First-principles data

HSE predicts that MnAu3(BrO3)6 in No. 2 has a calculated electronic band gap of 1.4 eV.
r²SCAN predicts that Ca2Au3Sb in Pmm2 has an average vacancy-set energy of 0.79 eV.
an optimally tuned hybrid (PBE-based) predicts that CuCdVO4 in Cmcm has an optimally tuned short-range exact-exchange fraction of 26.0 % and a spread of the Wannier function used for tuning of 2.41 Å².
r²SCAN predicts that Pd4AuB in No. 15 has a volume per atom of 14 Å3/atom.